First-principles data

compound	space group	system	method	result
hexagonal Co6BGa2	P-62m	spin polarization neglected	DFT-LDA	density of states N(E) averaged over approximately E_F ± 0.2 eV 1.766 states/eV per atom
hexagonal TiCo7	P-6m2	(0001) in-plane biaxial strain of +1.5%	DFT-LDA	computed energy band gap 0.0 eV
monoclinic ordered Mg0.25Cd0.75Se	C2/m	-	r2SCAN meta-GGA	volume 22 Å^3/atom
monoclinic Cd8S6TeSe	Pm	-	DFT (PBEsol)	enthalpy of formation -0.6 eV per atom
triclinic C7H8O2Te	P-1	at a pressure of 4 GPa	r2SCAN+D3(BJ)	CBM effective mass 1.49 m0
monoclinic WPt3Se8	C2/m	-	r2SCAN+rVV10	density of states N(E) averaged over approximately E_F ± 0.4 eV 0.345 states/eV per atom
rhombohedral ScRh2Ga4	R-3m	-	optB88-vdW	density of states N(E) averaged over approximately E_F ± 0.2 eV 0.521 states/eV per atom
In2Ti2O7	C2/m	-2% biaxial strain in the (001) plane	B1WC	computed energy band gap 4.7 eV
Ni3AuIn2	P6/mmm	-	PBEsol+DMFT	largest lasting magnetic moment of any d shell in the paramagnetic regime 0.133 μ_B; largest instantaneous d-electron local moment 0.997 μ_B; quasiparticle mass enhancement factor m*/m_b 1.462
monoclinic Pb3MoO6	C2/m	(001) in-plane biaxial strain of -2%	PET-MAD-S 1.6 (machine-learned potential)	volume 15 Å^3/atom
tetragonal Hf2Ni2AlAs	I-42d	-	HSE06 hybrid DFT	a 5.837 Å; cell parameter along the c axis 11.74 Å; density 9.567 g/cm^3; mean distance to the closest neighbouring atom 2.524 Å; min. As–1NN distance 2.515 Å; first-shell As bond distance (max.) 2.515 Å
orthorhombic Ga2AlN2P	Imm2	(010) in-plane biaxial strain of +0.5%	DFT (PBEsol)	volume 14 Å^3/atom
trigonal Al6Se5S	P3m1	-	revPBE0	computed lowest direct band-gap energy E_dir 3.913 eV
orthorhombic HgCd2SSe2	Imm2	-	HSE06 hybrid DFT	volume 28 Å^3/atom
trigonal Ba2PbTe3	P-3m1	(0001) in-plane biaxial strain of -1%	r2SCAN meta-GGA	volume 41 Å^3/atom
triclinic C10H6S2	P-1	at a pressure of 4 GPa	r2SCAN+D3(BJ)	a 5.468 Å; b-axis length 6.891 Å; cell parameter along the c axis 9.155 Å; density 1.880 g/cm^3; mean distance to the closest neighbouring atom 1.217 Å; min. H–1NN distance 1.073 Å